DFT results

Q: What does r2SCAN with half a core hole give for an O atom (neighbours Ga at 2.01 Å (which has 5 O), In at 2.12 Å (5 O), In at 2.16 Å (5 O), In at 2.32 Å (5 O); 2.4 Å from the defect) at an O vacancy (charge +2; the missing O was bonded to 1 In and 2 Ga; nearest metals Ga at 1.9 Å, Ga at 2.1 Å, In at 2.4 Å, In at 3.4 Å and In at 3.6 Å) in non-crystalline In-Ga oxide of metal composition In:Ga = 1:1 (1 eV broadening, energy scale calibrated to ZnO's measured peak) (remark: not checked against measurements; a learned potential made the glass)?
A: The O K-edge absorption intensity at the top of peak 1 of 3 (as a cross section) is 1.40 Mb, the maximum cross-section σ_max of O K-edge absorption peak 2 of 3 is 1.00 Mb and the O K-edge absorption cross section at the 3rd of 3 peaks is 0.53 Mb.

Task: estimate the RPBE on r2SCAN geometries result for Re on W's site in amorphous Ru46W28N26 (mean over sites) (remark: not checked against measurements; a learned potential made the glass; only 2 sites gave a value; sites were chosen for an easy hop of the host's atom).
Answer: E_bind to an adjacent W vacancy (> 0 for attraction) 0.14 eV, migration barrier into a neighboring W vacancy 1.40 eV and ΔQ relative to W self-diffusion (ΔEm − Eb, vacancy mechanism, Eb > 0 for attraction) -0.05 eV

Q: What does r2SCAN+rVV10 on r2SCAN geometries give for one impact of a neutral 15 eV Ar atom on GaN(0001), with three Cl for every four top Ga atoms (incident along the normal, aimed at a point 0.1 Å from the highest Ga atom, on a line that passes 1.78 Å from Cl 1.8 Å above the top and 1.85 Å from Cl 1.8 Å above the top, slab at 0 K) (remark: not checked against measurements; one trajectory, not a mean; too near zero to tell its sign)?
A: The residual energy change ΔE (relaxed slab and departed species at rest minus unperturbed slab and free projectile) is 0.01 eV.

Q: What does DD-RSH-CAM give for Mn(Ti) in tetragonal TiBaO3 (remark: the perfect host is probably unstable at 0 K; this method missed its lab check on levels)?
A: The zero-phonon line (ZPL) for electron capture at q = -1 is 2.38 eV, the E_rel (e⁻ capture at q = -1) is 1.76 eV, the mean phonon energy ħω for electron capture at q = -1 is 79 meV, the lower-bound estimate of the Huang–Rhys parameter S for electron trapping in charge state -1 is 22.2 and the classical ΔEb for nonradiative electron capture at charge -1 is 0.05 eV.